When Mg3Ga(111) [Pm-3m] (5.0 Å film) is calculated with LDA (remark: doubtful), the mean density of states in a window of roughly ±0.2 eV centred on E_F is 0.414 states/eV per atom. We ran HSE06 on Zn3In(001) [Cmcm] (8.4 Å film) and found that its mean density of states in a window of roughly ±0.2 eV centred on E_F is 0.260 states/eV per atom. We ran HSE06 on LaRh2Si2N [I4/mmm] and found that its mean density of states in a window of roughly ±0.2 eV centred on E_F is 0.267 states/eV per atom. We ran PBEsol on the (010) surface of Ag2Al [P21/m] (7.5 Å film) and found that its mean density of states in a window of roughly ±0.2 eV centred on E_F is 0.283 states/eV per atom.